Formula	Symmetry	Case	Theory	Electron affinity [eV]	experiment
lithium gallosilicate bromide sodalite (Li$_{4}$Ga$_{3}$Si$_{3}$O$_{12}$Br)	-	(211) surface plane, terminated by O (out of LiO), with a half-occupied layer of Li and O beneath, from the bulk band edges	DFT-r2SCAN	3.2	-
Cu2Mg7O9	P-1	(023) surface, ending in Cu2Mg7O9 over Cu2Mg7O9, from the bulk band edges	DFT-HSE06	1.8	-
TiSnS$_{3}$	Pnma, #62	(100) surface plane, Sn-terminated, with S, S, Ti and S beneath, from the bulk band edges	r2SCAN+rVV10	4.4	-
LiSr3IrO6	C2/c	(001) surface, ending in Sr over O, from the bulk band edges	DFT-HSE06	1.4	-
calciotantite (CaTa$_{4}$O$_{11}$)	-	(10$\bar{1}$0) surface plane, terminated by 2 O, with 2 O and 2 Ta beneath, from the bulk band edges	DFT-HSE06	2.7	-
Ba$_{5}$CaTe$_{6}$	C2/m, #12	(10$\bar{1}$) surface plane, Te-terminated, with Ba$_{5}$CaTe$_{4}$ beneath, from the bulk band edges	DFT-HSE06	2.5	-
zinc-blende gallium antimonide	F$\bar{4}$3m, #216	(110) surface plane, GaSb-terminated, with GaSb beneath, from the bulk band edges	DFT-HSE06	3.9	electron affinity 4.06 eV (single crystal, (110) face, photoelectric threshold minus gap)
CaFeOSe	Cmc2$_{1}$, #36	(110) surface plane, CaSe-terminated, with CaSe beneath, from the bulk band edges	DFT-r2SCAN	2.5	-
tin(IV) sulfide	Fd$\bar{3}$m, #227	(111) surface plane, terminated by a half-occupied layer of Sn, with 4 S beneath, from the bulk band edges	DFT-r2SCAN	4.9	SnS2 (P-3m1): electron affinity 4.16 eV (single crystal, 300 K, slight surface contamination, possible band bending, XPS and IPES)
RbSb$_{2}$	C2/m, #12	(20$\bar{1}$) surface plane, Rb-terminated, with Sb beneath, from the bulk band edges	DFT-HSE06	2.1	-
AgCuIn$_{2}$S$_{4}$	I$\bar{4}$2m, #121	(103) surface plane, terminated by a half-occupied layer of Ag, with S beneath, from the bulk band edges	DFT-r2SCAN	5.0	-
La2Mn2O3Se2	I4/mmm	(001) surface, ending in half a plane of Se over Mn2O, from the bulk band edges	DFT-r2SCAN	4.1	-
rubidium indium pyrophosphate	P2$_{1}$/c, #14	(110) surface plane, O-terminated, with a half-occupied layer of Rb$_{2}$O$_{2}$ and Rb beneath, from the bulk band edges	DFT-r2SCAN	2.2	-
calcium borohydride diammoniate	Pbcn, #60	(100) surface plane, terminated by 2 H (out of 3 H), with H, HB (out of NH$_{2}$B), NH (out of NH$_{2}$B), H, H (out of 3 H) and Ca beneath, from the bulk band edges	r2SCAN+rVV10	1.1	-
vanadium monosulfide	Cmcm, #63	(010) surface plane, S-terminated, with 2 V beneath, from the bulk band edges	DFT-r2SCAN	3.9	-
BeGeSb$_{2}$	I$\bar{4}$2d, #122	(101) surface plane, terminated by a half-occupied layer of Sb, with Be beneath, from the bulk band edges	DFT-HSE06	3.9	-